Calculated properties

Compound	Symmetry	System	Method	Computed band gap [eV]
ZrIrNiSi2 (zirconium iridium nickel silicide)	I-4m2	-	HISS	0.00
half-Heusler LuNiSb	F-43m	at 12 GPa	PBEsol	0.26